First-principles data

clean copper (111) surface, reaction Ru(chd)(CO)3 → Ru(CO)3* + chd* (Ru(chd)(CO)3 = tricarbonyl(1,3-cyclohexadiene)ruthenium) at a full inhibitor layer of pyridine (bound by pyridine → C5H4N* + ½ H2; 4.7 per nm²), 1.48 nm² cell by r2SCAN+rVV10 (remark: not checked against measurements; a surface atom is drawn up, over an unknown barrier; from a constrained structure, not a true saddle) -> transition-state energy (relative to the separated reactants) 3.25 eV, activation barrier (from the adsorbed state) 3.70 eV, shift of the transition-state energy by the inhibitor (inhibited less uninhibited surface, each at its best site) 4.33 eV
Ru(0001), with a quarter layer of O in hcp hollows (2×2), reaction O-[C3H9Si]* + Hf(NMe2)4 → O-Hf(NMe2)3* + [C3H9Si]NMe2 (Hf(NMe2)4 = tetrakis(dimethylamido)hafnium) at a full inhibitor layer of (dimethylamino)trimethylsilane (bound by SiMe3(NMe2) → SiC3H9* + C2H6N*; 1.1 per nm²), 1.76 nm² cell, gas at 10 Pa by transition-state theory on r2SCAN+rVV10 (remark: not checked against measurements; a higher saddle may lie on the way; an unconfirmed saddle; with estimated vibrations) -> Arrhenius activation energy of the reaction from the adsorbed state (250 °C) 0.37 eV, log10 of the prefactor of the reaction from the adsorbed state in s⁻¹ (250 °C) 9.7, log10 of the rate constant of the reaction from the adsorbed state in s⁻¹ (250 °C) 6.1, log10 of the reverse rate constant in s⁻¹ (250 °C) -2.5, log10 of the reaction probability per collision (250 °C) -4.2
bare (100) face of TiN, reaction [C8H17S]* + Mo(CO)6 → [C8H17S]Mo(CO)5* + CO at a full inhibitor layer of 1-octanethiol (bound by OctSH → C8H17S* + ½ H2; 5.6 per nm²), less one molecule per cell,, 1.78 nm² cell, gas at 10 Pa by transition-state theory on optB88-vdW//r2SCAN+rVV10 (remark: not checked against measurements; from a constrained structure, not a true saddle; its electronic state is in doubt; the final products' energy is unknown; the reference layer relaxed to a lower form; with estimated vibrations) -> log10 of the net rate per site in s⁻¹, ignoring competing reactions (150 °C) -34.4, log10 of the net rate per site in s⁻¹, ignoring competing reactions (250 °C) -28.2, log10 of the net rate per site in s⁻¹, ignoring competing reactions (350 °C) -24.0
a-HfO2 with an OH site density of 6.7 sites/nm², reaction O-[C4H12NSi]* + Hf(NO3)4 → O-Hf(NO3)3* + [C4H12NSi]NO3 at a full inhibitor layer of bis(dimethylamino)dimethylsilane (bound by SiMe2(NMe2)2 + H* → SiC4H12N* + C2H7N; 1.7 per nm²), 1.19 nm² cell, gas at 10 Pa by transition-state theory on rev-vdW-DF2//r2SCAN+rVV10 (remark: not checked against measurements; an unconfirmed saddle; one patch of a glass that a learned potential made; with estimated vibrations) -> log10 of the net rate per site in s⁻¹, ignoring competing reactions (150 °C) -21.9, log10 of the net rate per site in s⁻¹, ignoring competing reactions (250 °C) -18.5, log10 of the net rate per site in s⁻¹, ignoring competing reactions (350 °C) -16.1
methylated amorphous SiO2 (a model of SiOCH), with 2.8 Si-CH3 and 1.4 OH per nm², reaction O-H* + Ir(MeCp)(chd) → O-Ir(chd)* + MeCpH (Ir(MeCp)(chd) = (1,3-cyclohexadiene)(methylcyclopentadienyl)iridium), 1.45 nm² cell by optB88-vdW//r2SCAN+rVV10 (remark: not checked against measurements; one patch of a glass that a learned potential made; the slab may have a lower form) -> reaction energy (from the separated reactants to the adsorbed products) -0.39 eV, reaction energy (from the separated reactants to the separated products) 1.03 eV, reaction energy (from the separated reactants to the separated products, with the surface annealed) 0.81 eV, desorption energy of the gaseous product 1.42 eV
clean tungsten (110) surface, reaction C2H5S* → C2H5* + S* at a full inhibitor layer of diethyl sulfide (bound by Et2S → C2H5S* + C2H5*; 2.7 per nm²), 1.48 nm² cell by transition-state theory on rev-vdW-DF2//r2SCAN+rVV10 (remark: r2SCAN+rVV10 missed its lab check on layers' densities and losses; the loss may only thin the layer; the product can fall back, so it assumes a further step that takes 1 s; the products may lie far above their lowest places; with estimated vibrations) -> log10 of the net rate per site in s⁻¹, ignoring competing reactions (150 °C) 10.1, log10 of the net rate per site in s⁻¹, ignoring competing reactions (250 °C) 8.2, log10 of the net rate per site in s⁻¹, ignoring competing reactions (350 °C) 6.9, log10 of the net rate per site in s⁻¹, ignoring competing reactions (450 °C) 5.9